ordered W₀.₅Mo₀.₅Se₂, 2D slab, +3.6% uniaxial strain in its plane, at right angles to a shortest lattice vector, other dimensions held / GFN1-xTB (tight binding) / energy relative to the unstrained cell: 10.90 meV/atom / uniaxial stress, positive in tension: 2.905 N/m
PdRbCsBr₅Cl (Imm2) / DFT-PBEsol / energy of formation: -1.18 eV per atom